Calculated properties

Formula; Space group; Case; Functional; Remark; Result
Pb2SnSSe2; P-3m1; -; MACE-MPA-0 (machine-learned potential); without LO-TO splitting; top optical phonon 205 cm-1
Au4CaBaSi4; Cmmm; -; DFT-HSE06; -; theoretical band gap 0.00 eV
Lu2MgGeO6; R3; +1.2% (0001) biaxial strain; TASK; -; theoretical band gap 6.00 eV
InAl3As2SbP; Pm; on the lattice of InGa3As2SbP; HISS; -; theoretical band gap 1.62 eV
SiGeS2Se2; P1; -; DFT-PBEsol; -; theoretical band gap 1.65 eV
Ba2V3O9; P21; +0.75% uniaxial strain along [001]; PET-OMat-S (machine-learned potential); -; lowest optical phonon at the zone centre (negative if imaginary) 54.78 cm⁻¹
In3BSbAs3; R3m; -; DFT-PBEsol; -; theoretical band gap 0.00 eV
SrPo; Fm-3m; -; DFT-r2SCAN; -; static permittivity 11.3